Calculated properties

We ran r²SCAN+U on monoclinic NiP2O6 (nickel metaphosphate) (C2/c) (for T = 300 K) and found that its phonon frequency at 50% of cumulative κ_lat (grain size 100 nm) is 120 cm^-1 and its phonon frequency at 90% of cumulative κ_lat (grain size 100 nm) is 338 cm^-1.
We ran r²SCAN+rVV10 on monoclinic PScSe4 (C2/m) (for T = 600 K) and found that its phonon frequency at 50% of cumulative κ_lat (grain size 100 nm) is 41 cm^-1 and its phonon frequency at 90% of cumulative κ_lat (grain size 100 nm) is 134 cm^-1.
We ran r2SCAN meta-GGA on cubic NbRhSn (F-43m) (for T = 600 K) and found that its phonon frequency at 50% of cumulative κ_lat (grain size 100 nm) is 90 cm^-1 and its phonon frequency at 90% of cumulative κ_lat (grain size 100 nm) is 176 cm^-1.
When orthorhombic AlCuSeTe (I2_12_12_1) (for T = 600 K) is calculated with r2SCAN meta-GGA, the phonon frequency at 50% of cumulative κ_lat (grain size 100 nm) is 39 cm^-1 and the phonon frequency at 90% of cumulative κ_lat (grain size 100 nm) is 82 cm^-1.
We ran r2SCAN meta-GGA on trigonal AlGeO3 (P-31m) (for T = 300 K) and found that its phonon frequency at 50% of cumulative κ_lat (grain size 100 nm) is 128 cm^-1 and its phonon frequency at 90% of cumulative κ_lat (grain size 100 nm) is 326 cm^-1.
When KBiP2Se6 (P21) (at 300 K) is calculated with r²SCAN+rVV10, the phonon frequency at 50% of cumulative κ_lat (grain size 100 nm) is 21 cm^-1 and the phonon frequency at 90% of cumulative κ_lat (grain size 100 nm) is 75 cm^-1.
We ran r²SCAN+U on VSF3 (P21/c) (at 300 K) and found that its phonon frequency at 50% of cumulative κ_lat (grain size 100 nm) is 52 cm^-1 and its phonon frequency at 90% of cumulative κ_lat (grain size 100 nm) is 190 cm^-1.
We ran r²SCAN+rVV10 on monoclinic YCl3 (yttrium(III) chloride) (C2/m) (for T = 300 K) and found that its phonon frequency at 50% of cumulative κ_lat (grain size 100 nm) is 37 cm^-1 and its phonon frequency at 90% of cumulative κ_lat (grain size 100 nm) is 111 cm^-1.
When rhombohedral O6Rb2TeTi (R3) (for T = 300 K) is calculated with r2SCAN meta-GGA, the phonon frequency at 50% of cumulative κ_lat (grain size 100 nm) is 59 cm^-1 and the phonon frequency at 90% of cumulative κ_lat (grain size 100 nm) is 184 cm^-1.
When double perovskite La2NiO6Pt (for T = 600 K) is calculated with r²SCAN+U, the phonon frequency at 50% of cumulative κ_lat (grain size 100 nm) is 60 cm^-1 and the phonon frequency at 90% of cumulative κ_lat (grain size 100 nm) is 165 cm^-1.
When Ca2(AsO4)Cl (Pbcm) (at 600 K) is calculated with r2SCAN meta-GGA, the phonon frequency at 50% of cumulative κ_lat (grain size 100 nm) is 78 cm^-1 and the phonon frequency at 90% of cumulative κ_lat (grain size 100 nm) is 299 cm^-1.
We ran r²SCAN+U on Ni3VO4(AsO4) (C2/m) (at 600 K) and found that its phonon frequency at 50% of cumulative κ_lat (grain size 100 nm) is 85 cm^-1 and its phonon frequency at 90% of cumulative κ_lat (grain size 100 nm) is 185 cm^-1.
When orthorhombic MnNa2Te2 (Ibam) (for T = 300 K) is calculated with r²SCAN+rVV10, the phonon frequency at 50% of cumulative κ_lat (grain size 100 nm) is 34 cm^-1 and the phonon frequency at 90% of cumulative κ_lat (grain size 100 nm) is 73 cm^-1.
We ran r2SCAN meta-GGA on melilite-type Be2Dy2GeO7 (for T = 600 K) and found that its phonon frequency at 50% of cumulative κ_lat (grain size 100 nm) is 62 cm^-1 and its phonon frequency at 90% of cumulative κ_lat (grain size 100 nm) is 389 cm^-1.
When monoclinic AlCa2O6Pt (P2_1/c) (for T = 600 K) is calculated with r2SCAN meta-GGA, the phonon frequency at 50% of cumulative κ_lat (grain size 100 nm) is 88 cm^-1 and the phonon frequency at 90% of cumulative κ_lat (grain size 100 nm) is 214 cm^-1.
When Bi2MgPtO6 (P21/c) (at 600 K) is calculated with r2SCAN meta-GGA, the phonon frequency at 50% of cumulative κ_lat (grain size 100 nm) is 49 cm^-1 and the phonon frequency at 90% of cumulative κ_lat (grain size 100 nm) is 239 cm^-1.
We ran r²SCAN+U on tetragonal BiNiO6Sb (P4_2nm) (for T = 600 K) and found that its phonon frequency at 50% of cumulative κ_lat (grain size 100 nm) is 83 cm^-1 and its phonon frequency at 90% of cumulative κ_lat (grain size 100 nm) is 212 cm^-1.
We ran r²SCAN+rVV10 on orthorhombic BaPdS2 (Cmcm) (for T = 600 K) and found that its phonon frequency at 50% of cumulative κ_lat (grain size 100 nm) is 66 cm^-1 and its phonon frequency at 90% of cumulative κ_lat (grain size 100 nm) is 162 cm^-1.
We ran r2SCAN meta-GGA on orthorhombic Ag5BS4 (Pmmn) (for T = 300 K) and found that its phonon frequency at 50% of cumulative κ_lat (grain size 100 nm) is 37 cm^-1 and its phonon frequency at 90% of cumulative κ_lat (grain size 100 nm) is 194 cm^-1.
We ran r²SCAN+U on Ba2Mo3O10 (C2/m) (at 300 K) and found that its phonon frequency at 50% of cumulative κ_lat (grain size 100 nm) is 61 cm^-1 and its phonon frequency at 90% of cumulative κ_lat (grain size 100 nm) is 314 cm^-1.
We ran r²SCAN+rVV10 on tetragonal Al2SrTe4 (P4/nbm) (for T = 300 K) and found that its phonon frequency at 50% of cumulative κ_lat (grain size 100 nm) is 47 cm^-1 and its phonon frequency at 90% of cumulative κ_lat (grain size 100 nm) is 312 cm^-1.
When cubic AlAuHf (F-43m) (for T = 600 K) is calculated with r2SCAN meta-GGA, the phonon frequency at 50% of cumulative κ_lat (grain size 100 nm) is 70 cm^-1 and the phonon frequency at 90% of cumulative κ_lat (grain size 100 nm) is 120 cm^-1.
When Ba3SrSi2 (Pmc21) (at 300 K) is calculated with r2SCAN meta-GGA, the phonon frequency at 50% of cumulative κ_lat (grain size 100 nm) is 33 cm^-1 and the phonon frequency at 90% of cumulative κ_lat (grain size 100 nm) is 89 cm^-1.
When trigonal Mn2O6Ti (P-31m) (for T = 600 K) is calculated with r²SCAN+U, the phonon frequency at 50% of cumulative κ_lat (grain size 100 nm) is 147 cm^-1 and the phonon frequency at 90% of cumulative κ_lat (grain size 100 nm) is 381 cm^-1.